According to GGA-PBEsol, B_{Si} in α-cristobalite silicon(IV) oxide (25% B) has a unit-cell edge length a of 4.867 Å, a cell length c of 6.618 Å, a mean dopant-site bond length (CN = 4) of 1.457 Å and a volumetric strain based on volume per atom of -12.51 %.